Computed values

formula	space group	theory	remark	result	expt.
VHBrCl6	P1	hybrid DFT (HSE06)	-	magnitude of the largest V magnetic moment within atomic spheres 0.88 μB	-
Sc8C3OSe3	R-3m	DFT (r2SCAN)	-	d_NN(Sc–C) 2.31 Å; d_NN(Sc–O) 2.38 Å; d_NN(Sc–Se) 2.70 Å	-
ordered SrCuSb0.5As0.5	P-6m2	DFT (r2SCAN)	-	V_zz(Sr) -1.25 ×10²¹ V/m²; quadrupole asymmetry parameter for strontium 0.00; Sr NQCC (absolute value) 9.18 MHz; highest-frequency Sr NQR line 1.53 MHz; V_zz(Sb) -0.33 ×10²¹ V/m²; quadrupole asymmetry parameter for antimony 0.00	-
Ce3NdY2N6	C2/m	hybrid DFT (HSE06)	4f levels left out	calculated band gap 0.00 eV	-
HoTaO4	P2/c	DFT (r2SCAN)	-	splitting of the top two valence bands 0.10 eV	-
C7H5NO5Sr	P-1	r2SCAN+rVV10 shifted to the HSE06 gap	-	absorption threshold for vertical transitions at α = 1 μm⁻¹ 4.38 eV; calculated absorption onset relative to the band gap 0.10 eV; absorption threshold for vertical transitions at α = 10 μm⁻¹ 4.51 eV; direct optical absorption coefficient α at λ = 589 nm 0.00 per μm; limiting efficiency of a 0.5-micrometre-thick solar cell based on the direct absorption spectrum 0.0 %	-
NbCoPt6	C2/m	DFT (r2SCAN)	-	average atomic basin volume of niobium from Bader analysis 11.4 Å3; average atomic basin volume of cobalt from Bader analysis 10.2 Å3; average atomic basin volume of platinum from Bader analysis 16.6 Å3	-
KLaTi2O6	C2/c	DFT (r2SCAN)	-	E_form -3.25 eV/atom	-
LaPd2Bi2	P4/nmm	r2SCAN+rVV10	-	interband contribution to ε_2 at 0.5 eV 69; interband contribution to ε_2 at 0.75 eV 43; interband contribution to ε_2 at 1 eV 29; interband contribution to ε_2 at 1.25 eV 19; interband contribution to ε_2 at 1.5 eV 15; interband contribution to ε_2 at 2 eV 17	-
Ca2P2O7	P21/c	r2SCAN shifted to the HSE06 gap	-	refractive index in the long-wavelength limit 1.61; ε_∞ 2.61; 589 nm refractive index 1.63; Δn (long-wavelength limit) 0.006; birefringence at a wavelength of 589 nm 0.006; Abbe number (ν_d) 77	refractive index 1.605 (α, single crystal, at 589 nm, greatest principal value)
Mg3Au2Bi	P4/mmm	DFT (r2SCAN)	-	shear modulus 12.2 GPa; elastic modulus (E) 34.5 GPa; Poisson's ratio σ 0.41; D_calc 9.09 g cm⁻³; bulk modulus B 66.2 GPa; universal anisotropy index A^U 5.7	-
BaSrPd3P3	Immm	DFT (r2SCAN)	-	absorptive part ε_2 of the interband dielectric function averaged from 800 to 2500 nm 17	-